Computed values

Compound	Space group	Case	Functional	Isotropic ¹¹B hyperfine coupling a [MHz]	Axial ¹¹B hyperfine coupling b (A∥ = a + 2b) [MHz]	Quadrupole coupling eQVzz/h of ¹¹B [MHz]	Net spin on the atom (in its Voronoi cell) [electrons]
h-BN	P63/mmc	N-on-B antisite defect paired with a missing B atom, at the measured lattice, charge +1, spin 1, about C2v symmetry, nucleus: B with 3 N at 1.47 to 1.48 Å, 2.46 Å from the atom with the most spin	DD-PBE0 on HSE06 geometries	-0.80	1.47	3.24	0.060